The (10-10) surface of Mg3Y3IrZn2 [P-62m] (6.2 Å film) was studied in optB88-vdW, where its WF equals 3.14 eV.
Within r²SCAN+rVV10, a neutral Li-on-Ti antisite in 3R-LiTiS2 [R-3m] (52-atom cell, from the pure elements) is found to have an E_f of 0.67 eV.
Within MS-PBEl, a neutral Pt monovacancy in orthorhombic Al2 Pt1 Rh1 [Cmmm] (32-atom cell, from the pure elements) (remark: doubtful: it includes the strain energy of another functional's geometry) is found to have an E_f of 2.02 eV.
Within HSE, a (100)-oriented surface of monoclinic Ca4 S5 Sr1 [C2/m] (11.6 Å film) is found to have a mean NN distance of 2.713 Å, a slab thickness between the outermost nuclei of 10.50 Å and a shortest interatomic contact of 2.614 Å.
cubic Cu1 Ir1 Mo6 [Pm3̄] was studied in WC, where its DOS near E_F (about ±0.4 eV) equals 1.007 states/eV per atom.
Within r²SCAN, the (010) surface of Co3NiCu3 [Imm2] (5.2 Å film) is found to have a net spin moment of 0.95 μ_B/atom.
Within r²SCAN, a neutral Re vacancy in LiLa2ReO6 [P21/c] (40-atom cell) is found to have a total spin magnetic moment of the cell of 1 μB.
A (110)-oriented surface of tetragonal Au1 Fe2 Pt1 [P4/mmm] (7.6 Å film) was studied in DFT-LDA, where its net spin moment equals 1.58 μ_B/atom.